SrRu2GeAs (space group Cm) by DFT (PBEsol) (remark: doubtful: it relaxed to a cell whose proportions differ from the given one's by over 8%) → formation energy per atom -0.58 eV per atom
NaAgIn2Se4 (space group Ama2) by DFT (PBEsol) → formation energy per atom -0.49 eV per atom
Ca2N (space group R-3m) by vdW-DF3-opt2 → formation energy per atom -0.93 eV per atom
Pb2Sn3HgTe6 (space group C2/m) by DFT (PBEsol) → formation energy per atom -0.26 eV per atom